{"compound": "Sm₂O₂Te(101) with an InS(010) overlayer", "method": "r2SCAN+rVV10", "work of separation W_sep [J m⁻²]": 0.66, "minimum distance across the interface d_min [Å]": 2.89, "interface dipole potential step ΔV [eV]": 2.11}
{"compound": "BaSrTi₂O₆(110) [perovskite (100)] with a Cu₂WS₄(001) overlayer", "method": "r2SCAN+rVV10", "work of separation W_sep [J m⁻²]": 0.46, "minimum distance across the interface d_min [Å]": 2.81, "interface dipole potential step ΔV [eV]": -0.90}